Computed values

- orthorhombic Au₂Ba₂Zn (Immm): HSE03 calculated E_gap 0.0 eV
- orthorhombic Cl₃CsLi₂ (Immm): r2SCAN0+SOC cell volume per atom 24 Å³ per atom
- orthorhombic AgK₃O₂ (Ibam): rev-vdW-DF2 (remark: doubtful: it includes the strain energy of another functional's geometry) enthalpy of formation -1.1 eV atom⁻¹
- cubic BaSr (Fd3̄m): DFT (r2SCAN) cell volume per atom 60 Å³ per atom
- La4HfZr3Ge4 (C2/m): hybrid DFT (HSE06) DOS within ~0.4 eV of E_F 1.032 states/eV per atom, enthalpy of mixing ΔH_mix from the I4/mmm end members LaZrGe and LaHfGe -0.137 meV per atom
- cubic Cu₄MgZn (F4̄3m): DFT (PBEsol) DOS within ~0.2 eV of E_F 0.403 states/eV per atom, Voigt–Reuss–Hill shear modulus 43.61 GPa, Hill-averaged Young's modulus 116.4 GPa, elastic tensor component C11 158.4 GPa, elastic tensor component C12 97.07 GPa, elastic tensor component C44 55.22 GPa
- trigonal Cd₂Hg₂SSe₃ (P3m1): PET-OMAD-S (machine-learned potential) cell volume per atom 28 Å³ per atom
- rhombohedral AgLaTe₂ (R3̄m): r2SCAN+D4 enthalpy of formation -1.1 eV atom⁻¹
- tetragonal Co₂MnPd (P4mm), at a pressure of 6 GPa: DFT (r2SCAN) cell volume per atom 12 Å³ per atom
- monoclinic GaLi₅O₄ (P2/m): DFT (PBEsol) (remark: doubtful) hole eff. mass (directional harmonic avg.) 1.385 m₀
- hexagonal AgRbS₄Sc₂ (P6̄m2): DFT (r2SCAN) cell volume per atom 22 Å³ per atom
- Cd5HgSe4Te2 (P3m1), +4.5% uniaxial strain along [11-20]: GAM (remark: without LO-TO splitting) highest-frequency Γ mode without LO–TO splitting 169 cm-1
- tetragonal As₂CuO₄ (P4/ncc): DFT (LDA) (remark: not the ground state) DOS within ~0.4 eV of E_F 0.246 states/eV per atom, spin polarization P close to the Fermi level 3.91 %, largest atomic spin magnetic moment 0.400 μB
- Ge2SSe3 (Cm), -3.6% biaxial strain in the (001) plane: GLLB-SC calculated lowest direct band-gap energy E_dir 2.103 eV
- triclinic CuGaHg₂STe₃ (P1): hybrid DFT (HSE06) cell volume per atom 29 Å³ per atom
- rhombohedral Ba₂LaO₆Sb (R3̄): PBEsol0 calculated E_gap 6.5 eV